DFT results

- tetragonal Sc5Co4Ru (P4/mmm, no. 123): r2SCAN meta-GGA plasma frequency 2.90 eV, rms Fermi velocity 4.12 ×10⁵ m/s, resistivity times mean free path 26.3 ×10⁻¹⁶ Ω m², lowest plasma frequency 2.23 eV, highest plasma frequency 3.19 eV, resistivity times mean free path along best axis 22.6 ×10⁻¹⁶ Ω m²